[PET-OMAD-S (machine-learned potential)] FLi2 (P-3m1): volume per atom = 11.6 Å^3/atom